Crystal & Symmetry & System & Theory & Remark & M_tot per cell [μ_B] & Maximum local spin moment [μ_B] \\
\hline
Mg₂C (dimagnesium carbide) & Fm-3m & Pd-on-Mg substitution (Pd(Mg)), 6.25% Pd-doped & LDA & doubtful & 0.235 & 0.046 \\
Mo₂S₃Te & Pmm2 & neutral vacancy on the Mo sublattice (V(Mo)) (site 4 of 4), 24-atom host supercell & TM & doubtful: the moment doesn't fit the electron count, so bands are partly filled on this k-mesh & 2.771 & 0.301 \\
scheelite-type strontium molybdate & - & Ag-on-Mo substitution (Ag(Mo)), substitution level 1/4 & r2SCAN & - & 3 & 0.695 \\
chalcopyrite silver aluminum selenide & - & Pb-on-Al substitution (Pb(Al)), substitution level 1/10 & r²SCAN+rVV10 & - & 0.998 & 0.121 \\